Calculated properties

Q: What does r2SCAN + harmonic transition-state theory give for a near-interface C dangling bond (top-layer C_Si, three C–C back bonds) in model 4 of polar-face 4H-SiC/SiO2 (0.9 Å into the 4H-SiC from interface 1, the Si face, (0001), of 4H-SiC against SiO2, total charge -1, reaction: C-H → bare C + H in a nearby bond) (remark: one path at one site in one model; the bonds that change differ from those named; the products have a lower arrangement; only H's modes are counted, with one too many at the saddle; no tunnelling; the same calculation in HSE06 missed its lab check)?
A: The KIE (kH/kD) of the reverse reaction at 125 °C is 1.3 and the KIE (kH/kD) of the reverse reaction at 400 °C is 1.1.

Q: What does harmonic transition-state theory on rev-vdW-DF2 give for surface dissociation of Al(C2H5)(dmap)* into Al(C2H5)* and dmap* on Al-terminated NiAl(100) (dmap: 1-dimethylamino-2-propoxide) (remark: this method missed its lab check on barriers)?
A: The log10 k_fwd (s⁻¹) at 200 °C is 8.6, the log10 k_fwd (s⁻¹) at 300 °C is 9.4, the log10 k_fwd (s⁻¹) at 400 °C is 9.9 and the log10 of the backward rate constant in site⁻¹ s⁻¹ at 300 °C and unit coverages is 5.8.

Q: What does HSE06-D3(BJ)//r2SCAN+rVV10 give for the reaction Si-H* + SiH(NMe2)3 → Si-NMe2* + SiH2(NMe2)2 (ligand's swap with surface hydrogen) on H:Si(100)-2×1 with both atoms of every dimer singly terminated (periodic cell with a 1.18 nm² cross section) (remark: not checked against measurements)?
A: The E_act (adsorbed reactants → TS) is 1.18 eV, the saddle-point energy relative to the reactant asymptote is 0.50 eV, the Ea,rev (from adsorbed products) is 0.85 eV and the overall kinetic barrier (largest E_later − E_earlier over all pairs of states, counting desorption) is 1.18 eV.

Q: What does rev-vdW-DF2 give for free-standing pentagonal PdSe2 ML with Sb on one Se site (remark: not checked against measurements)?
A: The neutral defect formation energy (solid antimony and solid selenium references) is 0.78 eV.